compound; case; theory; remark; result
bare Ge(001)-2×1 surface; "reaction Ga (second layer) + Ge (top layer) → Ga (top layer) + Ge (second layer) (direct exchange between the top two layers; the two bonded atoms swap places directly, with no adatom or vacancy to help), 2.56 nm² cell"; r2SCAN+rVV10; -; "ZPE correction to Ea -0.03 eV; change in the calculated reaction energy on including ZPE 0.00 eV"
gas-phase reaction Al(tfac)3 → Al(tfac)2 + tfac; tfac: trifluoroacetylacetonato; r2SCAN-D4//PBE0-D3(BJ); "not checked against measurements; the program warned about an electronic state"; ΔH_diss(298 K) of the bond 394.3 kJ mol⁻¹
Al adatom on free-standing monolayer 2H-WS₂; -; rev-vdW-DF2; "depends on the cell's size; not checked against measurements"; binding energy of the free neutral atom to the sheet (positive if bound) 1.22 eV
gas-phase reaction HfI4 + HF → HfFI3 + HI; -; ωB97M-V//PBE0-D3(BJ); -; "molar enthalpy of reaction, Δ_rH_m, at 298 K -41.2 kJ mol⁻¹; ΔG (298 K, 1 bar) -48 kJ mol⁻¹; ΔG (500 K, 1 bar) -54 kJ mol⁻¹; ΔG (700 K, 1 bar) -61 kJ mol⁻¹"
hexagonal gallium nitride; Ge–vacancy complex (GeGa–VGa), charge 0, spin 1, about C1 symmetry, nucleus: Ga with 4 N at 1.92 to 1.97 Å, 4.76 Å from the atom with the most spin; PBEsol on HSE06 geometries; the isotropic part lacks core polarization; "Fermi contact term for ⁶⁹Ga -40.9 MHz; b(⁶⁹Ga) (axial hf term, A∥ = a + 2b) 0.55 MHz"
gaseous Si(NsBu2)⁻; triplet, anion of: (di-sec-butylamido)silicon; ωB97X-D3(BJ); a ground state's spin is unsure; distance between Si and N 1.818 Å
an O vacancy near the interface of amorphous HfO2 on amorphous InGaZn4O7; 6.6 Å into the amorphous InGaZn4O7 from interface 2, total charge +1, reaction: H in the O vacancy → the vacancy + H on a nearby anion; HSE06; "one path at one site in one model; an end point may not be fully relaxed; the path dips below its start; not checked against measurements"; forward activation energy 1.25 eV
single Mo adatom on Cu(100) with Al in a quarter of its top layer; -; transition-state theory on r2SCAN+rVV10; "not checked against measurements; the added element's arrangement is assumed"; "k_hop per path along the easiest direction (T = 25 °C) 12000 s⁻¹; k_hop per path along the easiest direction (T = 100 °C) 560000 s⁻¹; k_hop per path along the easiest direction (T = 250 °C) 4.7e+07 s⁻¹; k_hop per path along the easiest direction (T = 400 °C) 5.4e+08 s⁻¹"
the gas-phase dissociative ionization e⁻ + GaMe(SiMe3) → Ga(SiMe3)⁺ + CH3 + 2 e⁻; -; CCSD(T)//ωB97X-D3(BJ); not checked against measurements; 0 K thermochemical limit for the reaction 8.37 eV
hydrogenated amorphous silicon, with 10% H (modelled as H12Si108); reaction Si-Si + H2 → Si-H + H-Si of one molecule with one Si-Si bond, at one 2.37 Å bond picked for a low transition state, with the attacked Si bonded to 4 Si, and the leaving Si to 4 Si at angles of 84°, 121° and 131° to the bond; r2SCAN on r2SCAN+rVV10 geometries; "barely checked against measurements; a learned potential made the glass; other bonds change too; some cells of the glass have a lower form; probably about 0.2 eV too low, to judge by coupled cluster on molecules; the highest of 2 saddles; a higher saddle may lie on the way"; TS energy (relative to the isolated molecule and bare glass) 1.14 eV
gas-phase dissociation SnCl2(PMe3)⁺ → SnCl2 + PMe3⁺; -; ωB97M-V//ωB97X-D3(BJ); not checked against measurements; 0 K dissociation energy 0.93 eV
the reaction CH2CHC* → CH2* + CHC* on Co/Si-terminated CoSi(100) precovered with 15.4 Si per nm²; 1.17 nm² cell; RPBE//rev-vdW-DF2; "the surface itself rearranges; the barrier may be too high, as the path starts above the reactants' lowest state"; Ea of the reverse step, with the products adsorbed apart as the reference 2.69 eV